{"compound": "oxygen-vacancy–chlorine complex near the interface of an amorphous HfO2 film on amorphous In2O3", "system": "6.5 Å into the a-In2O3 from interface 1", "method": "HISS", "remark": "one site in one model; not checked against measurements", "E_b(Cl) at constant q = +1 (vs. free Cl atom, E_b > 0 means bound) [eV]": 4.24}
{"compound": "oxygen-vacancy–chlorine complex near the interface of an amorphous HfO2 film on amorphous In3GaZn2O8", "system": "0.1 Å into the a-HfO2 from interface 1", "method": "r2SCAN", "remark": "one site in one model; a lower structure may be missing; not checked against measurements", "binding energy E_b referenced to an isolated Cl atom, positive for a bound state, for the Fermi level at the valence band maximum of amorphous In3GaZn2O8 [eV]": 0.89, "chlorine binding energy (positive when bound, relative to the free atom) for a midgap Fermi level in amorphous In3GaZn2O8 [eV]": 1.48, "detachment energy of chlorine as a free atom when the Fermi level lies at the conduction band edge of amorphous In3GaZn2O8 [eV]": 2.07}
{"compound": "a Si dangling bond (backed by two Si and one O) with added Cl near the interface of HfO2 on Si(001)", "system": "0.5 Å into the Si from interface 1, the upper (001) face of Si against HfO2", "method": "HSE06", "remark": "one site in one model; the site was built around H, so may be tight; a lower structure may be missing; the passivant also bonds to other atoms; not checked against measurements", "E_b(Cl) at constant q = 0 (vs. free Cl atom, E_b > 0 means bound) [eV]": 3.80, "Cl detachment energy to a free atom (electron chemical potential at the Si valence band top, positive if bound) [eV]": 3.51, "Cl binding energy with respect to the isolated atom, Fermi energy at the centre of the Si band gap (positive if binding is favourable) [eV]": 3.80, "energy gained on binding a free chlorine atom when the Fermi level lies at the conduction band minimum of silicon [eV]": 3.70}
{"compound": "an O vacancy with added Cl near the interface of amorphous SiO2 on amorphous InGaZnO4 (model 2)", "system": "6.6 Å into the amorphous InGaZnO4 from interface 1", "method": "HISS", "remark": "one site in one model; a nearby site is lower; a lower state of another sort isn't counted; a lower structure may be missing; not checked against measurements", "binding energy E_b referenced to an isolated Cl atom, positive for a bound state, for the Fermi level at the valence band maximum of amorphous InGaZnO4 [eV]": 1.36, "chlorine binding energy (positive when bound, relative to the free atom) for a midgap Fermi level in amorphous InGaZnO4 [eV]": 3.14}
{"compound": "Si dangling bond (backed by two N and one O) with added Cl near the interface of SiO2 on Si3N4", "system": "0.7 Å into the a-Si3N4 from interface 2", "method": "HSE06", "remark": "one site in one model; the site was built around H, so may be tight; a lower structure may be missing; not checked against measurements", "E_b(Cl) at constant q = 0 (vs. free Cl atom, E_b > 0 means bound) [eV]": 4.07, "chlorine binding energy (positive when bound, relative to the free atom) for a midgap Fermi level in amorphous Si3N4 [eV]": 4.07, "detachment energy of chlorine as a free atom when the Fermi level lies at the conduction band edge of amorphous Si3N4 [eV]": 2.00}
{"compound": "Si dangling bond (backed by two Si and one O) with added Cl near the interface of La-doped HfO2/SiO2 on Si(001)", "system": "0.4 Å into the silicon from its lower (001) interface with SiO2 (interface 4)", "method": "r2SCAN", "remark": "one site in one model; the site was built around H, so may be tight; a lower structure may be missing; not checked against measurements", "E_b(Cl) at constant q = 0 (vs. free Cl atom, E_b > 0 means bound) [eV]": 4.47, "Cl detachment energy to a free atom (electron chemical potential at the Si valence band top, positive if bound) [eV]": 4.47, "Cl binding energy with respect to the isolated atom, Fermi energy at the centre of the Si band gap (positive if binding is favourable) [eV]": 4.47, "energy gained on binding a free chlorine atom when the Fermi level lies at the conduction band minimum of silicon [eV]": 4.47}
{"compound": "Ga dangling bond (backed by three N) with added Cl near the interface of Al2SiO5 on GaN(0001)", "system": "interface 1 (Al2SiO5 on Ga-polar GaN(0001)), 0.8 Å into the GaN", "method": "HISS", "remark": "one site in one model; the site was built around H, so may be tight; a lower structure may be missing; includes a wider rearrangement of the stack; not checked against measurements", "E_b(Cl) at constant q = +1 (vs. free Cl atom, E_b > 0 means bound) [eV]": -0.42}
{"compound": "Si dangling bond (backed by two N and one O) with added Cl near the interface of Si4O5N2 on Si(001)", "system": "4.1 Å into the a-Si4O5N2 from interface 1", "method": "HISS", "remark": "one site in one model; the site was built around H, so may be tight; a lower structure may be missing; not checked against measurements", "E_b(Cl) at constant q = 0 (vs. free Cl atom, E_b > 0 means bound) [eV]": 2.45, "Cl detachment energy to a free atom (electron chemical potential at the Si valence band top, positive if bound) [eV]": 2.40, "Cl binding energy with respect to the isolated atom, Fermi energy at the centre of the Si band gap (positive if binding is favourable) [eV]": 2.45, "energy gained on binding a free chlorine atom when the Fermi level lies at the conduction band minimum of silicon [eV]": 2.45}
{"compound": "oxygen-vacancy–chlorine complex near the interface of an amorphous Al2O3 film on amorphous InGaZnO4", "system": "1.5 Å into the a-InGaZnO4 from interface 1", "method": "r2SCAN", "remark": "one site in one model; a nearby site is lower; a lower state of another sort isn't counted; a lower structure may be missing; not checked against measurements", "binding energy E_b referenced to an isolated Cl atom, positive for a bound state, for the Fermi level at the valence band maximum of amorphous InGaZnO4 [eV]": 1.97, "chlorine binding energy (positive when bound, relative to the free atom) for a midgap Fermi level in amorphous InGaZnO4 [eV]": 2.72, "detachment energy of chlorine as a free atom when the Fermi level lies at the conduction band edge of amorphous InGaZnO4 [eV]": 3.48}
{"compound": "Si dangling bond (backed by three O) with added Cl near the interface of SiO2 on Si(110)", "system": "4.3 Å into the a-SiO2 from interface 2", "method": "HISS", "remark": "one site in one model; the site was built around H, so may be tight; a lower structure may be missing; not checked against measurements", "E_b(Cl) at constant q = 0 (vs. free Cl atom, E_b > 0 means bound) [eV]": 4.76, "Cl detachment energy to a free atom (electron chemical potential at the Si valence band top, positive if bound) [eV]": 3.68, "Cl binding energy with respect to the isolated atom, Fermi energy at the centre of the Si band gap (positive if binding is favourable) [eV]": 4.38, "energy gained on binding a free chlorine atom when the Fermi level lies at the conduction band minimum of silicon [eV]": 4.76}
{"compound": "Ga dangling bond (backed by two As and one O) with added Cl near the interface of Al2O3 on cation-terminated In0.5Ga0.5As(001)", "system": "0.4 Å into In0.5Ga0.5As from interface 1 (cation-terminated top (001) face of In0.5Ga0.5As, in contact with Al2O3)", "method": "HSE06", "remark": "one site in one model; the site was built around H, so may be tight; a lower structure may be missing; not checked against measurements", "E_b(Cl) at constant q = 0 (vs. free Cl atom, E_b > 0 means bound) [eV]": 3.90, "binding energy with respect to free atomic chlorine (positive if favorable) for a Fermi level at the In0.5Ga0.5As valence band edge [eV]": 3.06, "Cl binding energy E_b (free-atom reference, positive if bound, E_F at In0.5Ga0.5As midgap) [eV]": 3.32, "E_bind(Cl) (isolated-atom reference, exothermic positive, E_F = E_CBM of In0.5Ga0.5As) [eV]": 3.58}
{"compound": "near-interface O vacancy with Cl incorporated in an amorphous Al2O3/bixbyite In2O3(001) stack", "system": "2.4 Å past interface 1 into the bixbyite In2O3", "method": "HISS", "remark": "one site in one model; not checked against measurements", "E_b(Cl) at constant q = +1 (vs. free Cl atom, E_b > 0 means bound) [eV]": 3.12, "energy released on capturing an isolated chlorine atom from vacuum (E_F − E_V = 0 in bixbyite In2O3) [eV]": -0.42, "energy gain on capture of a neutral Cl atom from vacuum (Fermi level at the gap centre of In2O3 in the bixbyite structure, positive if exothermic) [eV]": 1.36, "energy cost of removing the bound Cl as a free atom with E_F at the conduction band edge of bixbyite-phase In2O3 [eV]": 2.93}
{"compound": "Si dangling bond (backed by two O and one Ge) with added Cl near the interface of SiO2 on Ge(001)", "system": "1.1 Å into the a-SiO2 from interface 2", "method": "r2SCAN", "remark": "one site in one model; a nearby site is lower; a lower state of another sort isn't counted; the site was built around H, so may be tight; a lower structure may be missing; not checked against measurements", "E_b(Cl) at constant q = 0 (vs. free Cl atom, E_b > 0 means bound) [eV]": 4.44}
{"compound": "Si DB (back bonds: 2 Si, 1 O) + Cl near the Al2O3/Si(001) interface", "system": "0.6 Å into the silicon from its lower (001) interface with Al2O3 (interface 2)", "method": "HISS", "remark": "one site in one model; the site was built around H, so may be tight; a lower structure may be missing; not checked against measurements", "E_b(Cl) at constant q = 0 (vs. free Cl atom, E_b > 0 means bound) [eV]": 4.18, "Cl detachment energy to a free atom (electron chemical potential at the Si valence band top, positive if bound) [eV]": 3.78, "Cl binding energy with respect to the isolated atom, Fermi energy at the centre of the Si band gap (positive if binding is favourable) [eV]": 4.18, "energy gained on binding a free chlorine atom when the Fermi level lies at the conduction band minimum of silicon [eV]": 3.55}
{"compound": "oxygen-vacancy–chlorine complex near the interface of an amorphous HfO2 film on amorphous InGaZn4O7", "system": "0.6 Å into the a-InGaZn4O7 from interface 1", "method": "HSE06", "remark": "one site in one model; a nearby site is lower; a lower state of another sort isn't counted; includes a wider rearrangement of the stack; a lower structure may be missing; not checked against measurements", "binding energy E_b referenced to an isolated Cl atom, positive for a bound state, for the Fermi level at the valence band maximum of amorphous InGaZn4O7 [eV]": 0.40, "chlorine binding energy (positive when bound, relative to the free atom) for a midgap Fermi level in amorphous InGaZn4O7 [eV]": 1.64, "detachment energy of chlorine as a free atom when the Fermi level lies at the conduction band edge of amorphous InGaZn4O7 [eV]": 2.87}
{"compound": "O vacancy with added Cl near the interface of orthorhombic Hf0.5Zr0.5O2(100) on amorphous SiO2", "system": "offset 0.3 Å from interface no. 1 toward the interior of the orthorhombic Hf0.5Zr0.5O2", "method": "HSE06", "remark": "one site in one model; includes a wider rearrangement of the stack; not checked against measurements", "E_b(Cl) at constant q = +2 (vs. free Cl atom, E_b > 0 means bound) [eV]": -0.05, "E_b(Cl) at constant q = +1 (vs. free Cl atom, E_b > 0 means bound) [eV]": 3.86, "E_b(Cl) at constant q = 0 (vs. free Cl atom, E_b > 0 means bound) [eV]": 1.71, "E_b(Cl) at constant q = -1 (vs. free Cl atom, E_b > 0 means bound) [eV]": 2.86, "binding energy (positive if bound) relative to a free Cl atom (Fermi level at mid-gap of orthorhombic Hf0.5Zr0.5O2) [eV]": 2.00, "binding energy (positive if bound) relative to a free Cl atom (Fermi level at the CBM of orthorhombic Hf0.5Zr0.5O2) [eV]": 2.34}
{"compound": "a Si dangling bond (backed by two O and one Si) with added Cl near the interface of SiO2 on Si0.75Ge0.25(110) strained to Si", "system": "1.4 Å into the amorphous SiO2 from interface 1", "method": "HISS", "remark": "one site in one model; the site was built around H, so may be tight; a lower structure may be missing; not checked against measurements", "E_b(Cl) at constant q = 0 (vs. free Cl atom, E_b > 0 means bound) [eV]": 4.13, "binding energy with respect to free atomic chlorine (positive if favorable) for a Fermi level at the Si0.75Ge0.25 valence band edge [eV]": 3.64, "Cl binding energy E_b (free-atom reference, positive if bound, E_F at Si0.75Ge0.25 midgap) [eV]": 4.13, "E_bind(Cl) (isolated-atom reference, exothermic positive, E_F = E_CBM of Si0.75Ge0.25) [eV]": 4.13}
{"compound": "As dangling bond (backed by two Ga) with added Cl near the interface of Al2O3 on As-terminated GaAs(001)", "system": "at a depth of 0.7 Å in GaAs, measured from interface 1 between its upper As-terminated (001) face and Al2O3", "method": "HISS", "remark": "one site in one model; the site was built around H, so may be tight; a lower structure may be missing; the passivant doesn't stay bonded at the defect; the defect moves or rebonds away from this site; not checked against measurements", "E_b(Cl) at constant q = 0 (vs. free Cl atom, E_b > 0 means bound) [eV]": 3.92, "binding energy with respect to free atomic chlorine (positive if favorable) for a Fermi level at the GaAs valence band edge [eV]": 2.71, "Cl binding energy E_b (free-atom reference, positive if bound, E_F at GaAs midgap) [eV]": 3.52, "E_bind(Cl) (isolated-atom reference, exothermic positive, E_F = E_CBM of GaAs) [eV]": 3.15}
{"compound": "Ge DB (back bonds: 2 Ge, 1 O) + Cl near the HfO2/Ge(001) interface", "system": "0.3 Å into the germanium from its lower (001) interface with HfO2 (interface 2)", "method": "HISS", "remark": "one site in one model; the site was built around H, so may be tight; a lower structure may be missing; not checked against measurements", "E_b(Cl) at constant q = 0 (vs. free Cl atom, E_b > 0 means bound) [eV]": 2.30, "Cl detachment energy to a free atom (electron chemical potential at the Ge valence band top, positive if bound) [eV]": 2.30, "Cl binding energy with respect to the isolated atom, Fermi energy at the centre of the Ge band gap (positive if binding is favourable) [eV]": 2.11, "energy gained on binding a free chlorine atom when the Fermi level lies at the conduction band minimum of germanium [eV]": 1.65}